DFT results

compound; space group; case; theory; remark; Q at fixed vacancy concentration [eV]
Ni2 Si1; Pnma; Sc diffusion by exchange with a vacancy, Ni-site species + V_Ni pair, cell setting with b < a < c; optB86b-vdW on r2SCAN geometries; the same calculation in r2SCAN missed its lab check; 1.50
C1 Hf1; Fm-3m; Ca diffusion by exchange with a vacancy, substituting for Hf, as a complex with a vacant Hf site; RPBE on r2SCAN geometries; "the same calculation in r2SCAN missed its lab check; an upper bound; a lower path may be missing"; 3.42
C2 Si1 Ti3; P63/mmc; Ge diffusion by exchange with a vacancy, substituting for Si, as a complex with a vacant Si site; r²SCAN; this method missed its lab check; 0.66
Nb1 Si2; P6222; Pd diffusion by exchange with a vacancy, substituting for Nb, as a complex with a vacant Nb site; RPBE on r2SCAN geometries; "the same calculation in r2SCAN missed its lab check; an upper bound"; 4.32
RhAl; Pm-3m; Co migration by the vacancy mechanism, on Al's site, paired with a vacancy of Al; RPBE on r2SCAN geometries; the same calculation in r2SCAN missed its lab check; 2.38
Al1 Mo3; Pm-3n; Ru diffusion by exchange with a vacancy, substituting for Mo, as a complex with a vacant Mo site; PBEsol on r2SCAN geometries; "the same calculation in r2SCAN missed its lab check; an upper bound"; 3.03
C1 N1 Ti2; I41/amd; Fe diffusion by exchange with a vacancy, ordered-alloy cell, substitutional defect at Ti as a complex with a Ti monovacancy; RPBE on r2SCAN geometries; the same calculation in r2SCAN missed its lab check; 3.23
Hf1 N1; Fm-3m; In diffusion by exchange with a vacancy, substituting for Hf, as a complex with a vacant Hf site; r²SCAN; this method missed its lab check; 4.52
B2 Nb1; P6/mmm; Zn diffusion by exchange with a vacancy, substituting for Nb, as a complex with a vacant Nb site; r²SCAN; "this method missed its lab check; the ideal crystal is unstable in this method; an upper bound"; 5.17
TiB2; P6/mmm; Mn migration by the vacancy mechanism, on Ti's site, paired with a vacancy of Ti; optB86b-vdW on r2SCAN geometries; "the same calculation in r2SCAN missed its lab check; may not be converged with the cell's size"; 5.17
TaN; P-6m2; K migration by the vacancy mechanism, on Ta's site, paired with a vacancy of Ta; RPBE on r2SCAN geometries; "the same calculation in r2SCAN missed its lab check; a structure wasn't relaxed in its final electronic state"; 2.74
TiSi; Pnma; Cu migration by the vacancy mechanism, on Ti's site, paired with a vacancy of Ti, axes b < c < a; r²SCAN; this method missed its lab check; 2.85